Computed values

reaction Ru(EtCp)(dmpd)* → Ru(dmpd)* + (EtCp)* on Ru(0001) precovered with 7.5 NH per nm², 1.59 nm² cell, dmpd: 2,4-dimethylpentadienyl / optB88-vdW//rev-vdW-DF2 (remark: the same calculation in rev-vdW-DF2 missed its lab check on clean surfaces' barriers; the layer has a lower arrangement that the search missed; DFT didn't follow the whole path) / forward activation barrier from the adsorbed reactant: 1.63 eV / apparent activation energy relative to the gas-phase reactant: 0.56 eV
the reaction CH3OH* → CH3O* + H* on Ir(111) precovered with 1.9 (Cp) per nm², 1.61 nm² cell / r²SCAN+rVV10//rev-vdW-DF2 (remark: the same calculation in rev-vdW-DF2 missed its lab check on clean surfaces' barriers; the layer has a lower arrangement that the search missed) / forward activation barrier from the adsorbed reactant: 0.57 eV / E_TS − E(separately adsorbed products): 0.78 eV
the reaction CH3C(CH2)NH2* → CH3C(CH)NH2* + H* on Co/Si-terminated CoSi2(110) / r²SCAN+rVV10//rev-vdW-DF2 (remark: the same calculation in rev-vdW-DF2 missed its lab check) / forward activation barrier from the adsorbed reactant: 1.02 eV / apparent activation energy relative to the gas-phase reactant: -0.88 eV
the reaction CHCHCCHCHCHCC* → CHCHCCCHCHCC* + H* on Rh(100) / optB88-vdW//rev-vdW-DF2 (remark: the same calculation in rev-vdW-DF2 missed its lab check; a much lower path may exist) / forward activation barrier from the adsorbed reactant: 1.19 eV
HCOOH(ads) → COOH(ads) + H(ads) on Mo(110) at a N(CH3)2 precoverage of 4.5 nm⁻², 1.12 nm² cell / optB88-vdW//rev-vdW-DF2 (remark: the same calculation in rev-vdW-DF2 missed its lab check on clean surfaces' barriers; the layer rearranges into a higher form than its reference, and a lower one may exist) / forward activation barrier from the adsorbed reactant: 0.35 eV / E_TS − E(separately adsorbed products): 0.97 eV / change in transition-state energy from the clean surface, with both energies relative to the gas: 0.51 eV
H loss from SiH3Cl* to give SiH2Cl* and H* on the Si-terminated (10-12) facet of NbSi2 already carrying 13.7 Si adatoms per nm², 1.53 nm² cell / optB88-vdW//rev-vdW-DF2 (remark: the same calculation in rev-vdW-DF2 missed its lab check on clean surfaces' barriers; the layer has a lower arrangement that the search missed) / forward activation barrier from the adsorbed reactant: 0.66 eV / apparent activation energy relative to the gas-phase reactant: 0.19 eV
reaction SiH3CH3* → CH3* + SiH3* on Si-terminated tetragonal MoSi2(112) precovered with 6.5 CH3 per nm², 1.24 nm² cell / rev-vdW-DF2 (remark: this method missed its lab check on clean surfaces' barriers; the surface itself rearranges; the layer rearranges into a lower form than its reference; the layer has a lower arrangement that the search missed; the barrier may be far too high, as the path may not begin at the reactant's lowest pose; counts from the reactant's rearranged layer; the top may be too high, as its layer is in a higher form than the reactant's; may include a further rebuilding of the surface) / forward activation barrier from the adsorbed reactant: 2.90 eV
the reaction Ni(CH2CHCH2)2* → Ni(CH2CHCH2)(CH2CHCH)* + H* on Ni/Si-terminated NiSi(111) precovered with 1.7 CH2CHCH2 per nm², 1.16 nm² cell / r²SCAN+rVV10//rev-vdW-DF2 (remark: the same calculation in rev-vdW-DF2 missed its lab check on clean surfaces' barriers; the layer rearranges into a higher form than its reference, and a lower one may exist) / forward activation barrier from the adsorbed reactant: 0.79 eV / apparent activation energy relative to the gas-phase reactant: -1.58 eV
loss of one H atom from adsorbed CHNH2 to the Al/Ru-terminated RuAl(110) surface, leaving CNH2* and H* / rev-vdW-DF2 (remark: this method missed its lab check) / forward activation barrier from the adsorbed reactant: 0.33 eV
reaction Cu(P(CH3)3)(acac)* → Cu(acac)* + P(CH3)3* on Al-terminated θ-CuAl2(001) precovered with 5.5 CH3 per nm², 1.83 nm² cell, acac: acetylacetonate / RPBE//rev-vdW-DF2 (remark: the surface itself rearranges; the layer rearranges into a higher form than its reference, and a lower one may exist; it may split as it lands; the saddle has no imaginary mode on a rigid slab; further bonds break past the saddle; the reactant is unbound in this method, so this means little) / forward activation barrier from the adsorbed reactant: 2.05 eV
reaction Co(acac)3* → Co(acac)2* + acac* on Co/Si-terminated CoSi(100) precovered with 5.1 Cl per nm², 1.56 nm² cell, acac: acetylacetonate / r²SCAN+rVV10//rev-vdW-DF2 (remark: the same calculation in rev-vdW-DF2 missed its lab check on clean surfaces' barriers; the energy of spin polarization is rev-vdW-DF2's; only an estimate, as no saddle converged; the slab's lower magnetic state isn't used) / forward activation barrier from the adsorbed reactant: 1.54 eV / apparent activation energy relative to the gas-phase reactant: 0.80 eV
the reaction AlH3(N(CH3)3)* → AlH3* + N(CH3)3* on Al/Ni-terminated NiAl(110) precovered with 3.0 (EtCp) per nm², 1.64 nm² cell / RPBE//rev-vdW-DF2 (remark: the layer rearranges into a higher form than its reference, and a lower one may exist; only an estimate, as no saddle converged) / forward activation barrier from the adsorbed reactant: 0.94 eV
reaction Ti(CH3CH(CH3)O)4* → Ti(CH3CH(CH3)O)3* + CH3CH(CH3)O* on Si-terminated C54-TiSi2(111) precovered with 2.8 CH3CH(CH3)O per nm², 1.82 nm² cell / optB88-vdW//rev-vdW-DF2 (remark: the same calculation in rev-vdW-DF2 missed its lab check on clean surfaces' barriers; the surface itself rearranges; the search may have missed a lower arrangement of the layer) / forward activation barrier from the adsorbed reactant: 1.35 eV / apparent activation energy relative to the gas-phase reactant: -0.05 eV
decomposition of adsorbed Si(CH3)2(OC(CH3)(CHC(CH3)(O))) to adsorbed acetylacetonate and adsorbed Si(CH3)2 on Pt(111), acac: acetylacetonate / optB88-vdW//rev-vdW-DF2 (remark: the same calculation in rev-vdW-DF2 missed its lab check) / forward activation barrier from the adsorbed reactant: 0.71 eV